Calculated properties

With LDA, we obtain for NaSrZnBi (F4̄3m) (using the NaSrHgBi cell parameters) a lowest optical phonon at the zone centre (negative if imaginary) of 51.12 cm⁻¹.